RuAl (Pm-3m), interstitial Ar, under 1 bar of Ar, if no compound forms by DFT (r2SCAN) (remark: not checked against measurements; the small cell strains the interstitial, raising its energy) -> log10 of the solubility in Ar atoms per host atom (100 °C) -163.8, log10 of the solubility in Ar atoms per host atom (400 °C) -93.6, log10 of the solubility in Ar atoms per host atom (800 °C) -61.0